First-principles data

We ran r²SCAN-L on a neutral Si monovacancy (site 2 of 4) in TiSi₂C₃ (Cm) (supercell size: 48 atoms, reference: pure elements) (remark: doubtful: it includes the strain energy of another functional's geometry) and found that its energy of formation is 5.12 eV. When a neutral Cd monovacancy (site 7 of 8) in Cd₈S₆SeTe (R3m) (supercell size: 48 atoms, reference: pure elements) is calculated with DFT (LDA) (remark: doubtful: it includes the strain energy of another functional's geometry), the energy of formation is 3.82 eV. When a neutral interstitial H atom in Cd₃Zn₂S₂Te₃ (Cm) (supercell size: 30 atoms, reference: pure elements) is calculated with DFT (LDA) (remark: doubtful: it includes the strain energy of another functional's geometry), the energy of formation is 0.59 eV. We ran DFT-r2SCAN on neutral Na on the Li site in NaLiBa₂H₆ (P4/mmm) (supercell size: 40 atoms, reference: pure elements) and found that its energy of formation is 0.80 eV. We ran DFT-r2SCAN on neutral interstitial Ca in CaPt₃Al₂ (P6/mmm) (supercell size: 36 atoms, reference: pure elements) and found that its energy of formation is 0.05 eV. When a neutral P monovacancy (site 4 of 5) in In₇P₅Sb₂ (P1) (supercell size: 28 atoms, reference: pure elements) is calculated with PET-MAD-S 1.6 (machine-learned potential), the energy of formation is 2.56 eV. When a neutral V vacancy in Mg2InVO6 (R3) (40-atom cell, from the pure elements) is calculated with DFT-PBEsol, the energy of formation is 15.37 eV. We ran DFT-r2SCAN on a neutral Y monovacancy in SrMg₉Y₂ (R3̄m) (supercell size: 48 atoms, reference: pure elements) and found that its energy of formation is 2.10 eV. We ran OFR2 on a neutral Hf monovacancy in HfZrSe₃Te (P3̄m1) (supercell size: 36 atoms, reference: pure elements) (remark: doubtful: it includes the strain energy of another functional's geometry) and found that its energy of formation is 7.43 eV. We ran r²SCAN+D3(BJ)-ATM on a neutral interstitial H atom in BaV₂F₆ (P3̄1m) (supercell size: 27 atoms, reference: pure elements) (remark: not the ground state; doubtful: it includes the strain energy of another functional's geometry) and found that its energy of formation is 0.70 eV. We ran DFT-PBEsol on a neutral Ge monovacancy in Ti₆IrGe₂ (P6̄2m) (supercell size: 27 atoms, reference: pure elements) and found that its energy of formation is 3.87 eV. When a neutral Sr monovacancy in SrPdF₆ (R3̄) (supercell size: 32 atoms, reference: pure elements) is calculated with DFT-HSE06 (remark: doubtful: it includes the strain energy of another functional's geometry), the energy of formation is 15.12 eV.